Simulation summary

Q: What does BEEF-vdW give for PtY₂P (No. 38) (at the lattice parameters of Ca₂PtP)?
A: The density of states within about 0.2 eV of the Fermi level is 0.492 states/eV per atom and the mean Fermi velocity is 3.554 10⁵ m/s.

Q: What does PBEsol+DMFT give for Au₂IrRu (No. 119)?
A: The largest lasting moment of a d shell in the paramagnet is 0.389 μB and the largest instantaneous moment of a d shell is 1.623 μB.

Task: estimate the HSE06 result for Sn₂Hg₂MgSe₅ (No. 160).
Answer: volume 24.4 Å³ per atom

Task: estimate the HSE06 result for RhMo (No. 65).
Answer: density of states within about 0.2 eV of the Fermi level 0.634 states/eV per atom and mean Fermi velocity 4.807 10⁵ m/s

Q: What does N12 give for CuNiO2 (Pmmm)?
A: The density of states within about 0.4 eV of the Fermi level is 0.432 states/eV per atom and the largest spin moment on one atom is 1.254 μB.

Task: estimate the PBEsol result for Zn₂OS (No. 122).
Answer: bulk modulus 106 GPa

Task: estimate the r2SCAN result for InCoSb (No. 216).
Answer: density 8.450 g/cm³, mean distance to the nearest neighbour 2.662 Å, lattice constant a 6.147 Å and mean distance from the In site to its 4 nearest neighbours 2.662 Å

Task: estimate the PET-MAD-S 1.6 (machine-learned potential) result for RbK3N4F2 (Cm) (at 15 GPa) (remark: doubtful: it relaxed to a cell whose proportions differ from the given one's by over 8%).
Answer: volume 14.2 Å³ per atom